With PBE0@PBE, we obtain for HfSi2O6 in C222 a computed smallest direct gap of 7.704 eV.
Calculations on YBiTe3 in R3m (under biaxial strain of +1.6% in the (0001) plane, other dimensions fixed) with PBE+D3(BJ) yield an energy relative to the unstrained cell of 4.251 meV/atom and a mean in-plane stress, positive in tension of 1.257 GPa.